Q: What does PBE give for monoclinic Cu₃Au₇ [No. 5] (biaxial ε∥ = +1.5%, (100) plane) (remark: doubtful)?
A: The longest Cu bond length in the first coordination shell is 3.004 angstrom.

Task: estimate the PBE result for zinc telluride (ZnTe).
Answer: modulus of rigidity (Hill average) 22.45 GPa, polycrystalline Young's modulus (Hill) 57.70 GPa, c11 64.48 GPa, c12 34.83 GPa and c44 29.65 GPa
As measured, ZnTe (F-43m) has a shear modulus of 23.5 GPa, a Young's modulus of 61.1 GPa, a C11 of 71.34 GPa (cubic, single crystal, 298 K, constant E), a C12 of 40.7 GPa (cubic) and a C44 of 31.2 GPa (cubic).

Task: estimate the GW (G₀W₀@PBE) result for B2 cesium chloride ((111) plane strained biaxially by +1.5%, remaining dimensions unchanged).
Answer: calculated energy gap 7.79 eV
Experiment gives unstrained CsCl (Pm-3m) a band gap of 8.4 eV (approximate, exciton absorption not clearly separated, optical absorption).

Q: What does r²SCAN give for K3NaSe2O6 [P-3]?
A: The calculated energy gap is 4.82 eV.

Q: What does r²SCAN give for tetragonal Si₂CGe [No. 115] (ε = +2% along [110], all other strain components zero)?
A: The uniaxial tensile stress (negative in compression) is 4.645 GPa.

Task: estimate the PBE+D3(BJ) result for Al2B2N3As [R3m] (at 1 GPa).
Answer: average DOS within approximately ±0.2 eV of the Fermi level 0.097 states/eV per atom

Task: estimate the GFN1-xTB (tight binding) result for Ga3NO3 [P63/m] (-2.4% biaxial strain in the (10-10) plane).
Answer: mean atomic volume 13.7 Å³/atom

Q: What does MACE-MPA-0+D3(BJ) (machine-learned potential) give for trigonal GeSSe [No. 156]?
A: The lowest zone-centre optic mode frequency (negative when imaginary) is 138.5 1/cm.